First-principles data

Compound & System & Method & Remark & Result \\
\hline
H-covered Si(110) (one H on each first-layer Si) after incorporating 3.2 HCl units per nm² of surface & recoil ejection of SiHCl2 from the surface, kick along the outward normal to the group SiHCl2 as a whole, which has 1 Si-Si bond to the surface and whose Si lies 1.43 Å below the highest atom, 1.25 nm² cell at 0 K, one trajectory after a recoil of 5.125 eV & r2SCAN molecular dynamics & - & ΔE$_{pot}$ at 18.39 fs 0.60 eV; ΔE$_{pot}$ at 35.99 fs 1.21 eV; ΔE$_{pot}$ at 55.79 fs 1.92 eV; ΔE$_{pot}$ at 82.19 fs 3.01 eV; ΔE$_{pot}$ at 117.39 fs 3.79 eV \\
hydroxylated monoclinic HfO2(001), with 7.6 bridging OH per nm², then modified (added HCl: 5.7 per nm²) & recoil ejection of H2O from the surface, kick along the outward normal to the group H2O as a whole, which has 1 O-Hf bond to the surface and whose O lies 1.14 Å below the highest atom, 1.06 nm² cell at 0 K, one trajectory after a recoil of 1.915 eV & r2SCAN molecular dynamics & may be off, as the trajectory didn't conserve energy well & ΔE$_{pot}$ at 11.8 fs 0.43 eV; ΔE$_{pot}$ at 26.8 fs 0.91 eV; ΔE$_{pot}$ at 43.3 fs 1.10 eV; ΔE$_{pot}$ at 64.3 fs 1.20 eV; ΔE$_{pot}$ at 89.8 fs 1.30 eV \\
initially bare W(110), then modified (added H: 21.2 per nm²) & recoil ejection of WH from the surface, kick along the outward normal to the group WH as a whole with ligands that it shared with its neighbours, which has 10 W-W, 3 W-H and 1 H-W bonds to the surface and whose W lies 1.21 Å below the highest atom, 0.85 nm² cell at 0 K, one trajectory after a recoil of 10.95 eV & r2SCAN molecular dynamics & - & ΔE$_{pot}$ at 16.19 fs 1.32 eV; ΔE$_{pot}$ at 33.79 fs 3.09 eV; ΔE$_{pot}$ at 51.39 fs 4.50 eV; ΔE$_{pot}$ at 73.39 fs 6.10 eV; ΔE$_{pot}$ at 97.59 fs 7.76 eV; ΔE$_{pot}$ at 134.99 fs 9.55 eV \\
β-phase Si$_3$N$_4$(0001) with NH$_2$ at 6.0 and NH at 6.0 per nm², following replacement of 4.0 NH$_2$ per nm² with F & one impact of a neutral 25 eV Ar atom, incident along the normal, aimed at a point 0.1 Å from the highest Si atom, on a line that passes 0.54 Å from H 0.8 Å above the top and 0.95 Å from N at the top, slab at 0 K, depths below the host's highest atom, negative above it & r2SCAN molecular dynamics & the total energy wasn't well conserved; one trajectory, not a mean & ΔE$_{pot}$ at 1.2 fs -0.01 eV; ΔE$_{pot}$ at 7.1 fs 0.05 eV; ΔE$_{pot}$ at 13 fs 0.75 eV; ΔE$_{pot}$ at 19.1 fs 3.55 eV; ΔE$_{pot}$ at 26.2 fs 6.32 eV; ΔE$_{pot}$ at 34.8 fs 6.77 eV \\
bare tetragonal SrTiO3(001), TiO2-ended & recoil ejection of Sr from the surface, kick along the outward normal to the Sr atom, which has 12 Sr-O bonds to the surface and lies 1.85 Å below the highest atom, 1.21 nm² cell at 0 K, one trajectory after a recoil of 21.69 eV & r2SCAN molecular dynamics & - & ΔE$_{pot}$ at 61.48 fs 5.68 eV; ΔE$_{pot}$ at 69.83 fs 5.71 eV; ΔE$_{pot}$ at 80.58 fs 7.13 eV; ΔE$_{pot}$ at 90.57 fs 8.65 eV; ΔE$_{pot}$ at 104.59 fs 11.49 eV; ΔE$_{pot}$ at 121.5 fs 14.61 eV \\
initially bare Cu(111), then modified (added O: 4.6 per nm²) & recoil ejection of CuO from the surface, kick along the outward normal to the group CuO as a whole with ligands that it shared with its neighbours, which has 9 Cu-Cu and 2 O-Cu bonds to the surface and whose Cu lies 1.10 Å below the highest atom, 0.66 nm² cell at 0 K, one trajectory after a recoil of 7.869 eV & r2SCAN molecular dynamics & - & ΔE$_{pot}$ at 128.42 fs 5.99 eV; ΔE$_{pot}$ at 180.31 fs 6.36 eV \\
AlN(0001) with three F for every four top Al atoms & recoil ejection of F from the surface, kick along the outward normal to the F atom, which has 1 F-Al bond to the surface and is outermost, 1.00 nm² cell at 0 K, one trajectory after a recoil of 8.022 eV & r2SCAN molecular dynamics & the fragment may still share charge with the slab where its flight was stopped & ΔE$_{pot}$ at 6.18 fs 1.53 eV; ΔE$_{pot}$ at 13.32 fs 3.27 eV; ΔE$_{pot}$ at 20.29 fs 4.38 eV; ΔE$_{pot}$ at 30.09 fs 5.40 eV; ΔE$_{pot}$ at 41.41 fs 5.96 eV \\
Br-modified Al(111) (4.8 Br nm⁻² added to the bare surface) & recoil ejection of AlBr2 from the surface, kick along the outward normal to the group AlBr2 as a whole, which has 1 Al-Al and 1 Al-Br bonds to the surface and whose Al lies 0.98 Å below the highest atom, 0.83 nm² cell at 0 K, one trajectory after a recoil of 4.764 eV & r2SCAN molecular dynamics & - & ΔE$_{pot}$ at 23.44 fs 0.32 eV; ΔE$_{pot}$ at 50.71 fs 0.80 eV; ΔE$_{pot}$ at 77.98 fs 1.33 eV; ΔE$_{pot}$ at 105.25 fs 1.82 eV; ΔE$_{pot}$ at 144.21 fs 2.33 eV; ΔE$_{pot}$ at 194.86 fs 2.84 eV \\
initially bare amorphous InGaZnO4, then modified (added HF: 3.4 per nm²) & recoil ejection of F from the surface, kick along the outward normal to the F atom, which has 1 F-In bond to the surface and lies 0.90 Å below the highest atom, 1.16 nm² cell at 0 K, one trajectory after a recoil of 6.529 eV & r2SCAN molecular dynamics & the fragment may still share charge with the slab where its flight was stopped; a learned potential made the glass & ΔE$_{pot}$ at 62.66 fs 4.08 eV; ΔE$_{pot}$ at 76.16 fs 4.22 eV \\